DFT results

Formula; Symmetry; System; Functional; Number of Ca atoms inserted per formula unit
niobium oxide (NbO2); Immm, no. 71; element: Ca; the filling of voids (a learned potential's choice of filling); 0.17